a 5-layer stack of WSe2 in AbA BcB AbA BcB AbA stacking, sites lettered from the bottom, anions in capitals | rev-vdW-DF2 (remark: not checked against measurements) | absolute VBM position (referenced to the vacuum above) -5.057 eV | conduction band edge Ec relative to the vacuum level on the upper side -3.994 eV
5-layer stack of MoS2 in AbA CaC BcB CaC AbA stacking, sites lettered from the bottom, anions in capitals | rev-vdW-DF2 (remark: not checked against measurements) | absolute VBM position (referenced to the vacuum above) -5.599 eV | conduction band edge Ec relative to the vacuum level on the upper side -4.653 eV
HfSe2(1L)/In2S3(1L) stack (polar In2S3, α-In2Se3 prototype), 1×1 on 1×1 cells, the polar layer strained to fit, the polar layer's dipole towards HfSe2, which lies on its fourfold side | rev-vdW-DF2 (remark: not checked against measurements) | absolute VBM position (referenced to the vacuum above) -5.448 eV | conduction band edge Ec relative to the vacuum level on the upper side -5.190 eV
monolayer H-MoTe2 on a polar monolayer of CuInP2S6, √3×√3 on 1×1 cells, rotated by 30°, the polar layer strained to fit, the polar layer's dipole towards H-MoTe2, which lies on its side with the Cu | rev-vdW-DF2 (remark: not checked against measurements) | absolute VBM position (referenced to the vacuum above) -5.094 eV | conduction band edge Ec relative to the vacuum level on the upper side -4.141 eV
3-layer stack of BN in Ab Bc Cb stacking, sites lettered from the bottom, anions in capitals | rev-vdW-DF2 (remark: not checked against measurements) | absolute VBM position (referenced to the vacuum above) -5.900 eV | conduction band edge Ec relative to the vacuum level on the upper side -1.700 eV
2L SnS2 with antiparallel AbC-AcB stacking order, at +2% biaxial strain, sites lettered from the bottom, anions in capitals | rev-vdW-DF2 (remark: not checked against measurements) | absolute VBM position (referenced to the vacuum above) -6.909 eV | conduction band edge Ec relative to the vacuum level on the upper side -5.630 eV
a 3-layer stack of WS2 in AbA BaB AbA stacking, sites lettered from the bottom, anions in capitals | LDA (remark: not checked against measurements) | absolute VBM position (referenced to the vacuum above) -5.376 eV | conduction band edge Ec relative to the vacuum level on the upper side -4.292 eV
parallel bilayer of CdI2-type PbCl2 on InSe in AbbA CaB stacking, sites lettered from the bottom, anions in capitals, strained to a common lattice | LDA (remark: not checked against measurements) | absolute VBM position (referenced to the vacuum above) -6.004 eV | conduction band edge Ec relative to the vacuum level on the upper side -4.666 eV